Ti3Co4Zn (space group R-3m)
functional: r²SCAN
mean atomic volume: 12.7 Å³/atom

Na4WO5 (space group P-1)
functional: r²SCAN+rVV10
volumetric mass density: 5.09 g/cm3
decomposition energy ΔEd (compound minus competing phases): -149 meV per atom
atomization energy per atom: 4.93 eV/atom